HSE06 hybrid DFT predicts that ZnSnGe<sub>2</sub>O<sub>6</sub> in #146 has an average DOS within approximately ±0.4 eV of the Fermi level of 0.058 states/eV per atom.

r2SCAN meta-GGA predicts that Zn<sub>Ga</sub> (14-fold site) in Ir<sub>3</sub>PtGa<sub>4</sub> intermetallic in #123 (substitution level 1/16) has an average DOS within approximately ±0.4 eV of the Fermi level of 0.236 states/eV per atom.